First-principles data

[r²SCAN] Mo substituting for Al at the Σ5 (310)[001] symmetric tilt grain boundary in L12 Al3Sc, 0.95 solute atoms per nm² (remark: not checked against measurements): segregation energy from the same sort of site in bulk Al3Sc (negative if bound) (most stable site) = -1.57 eV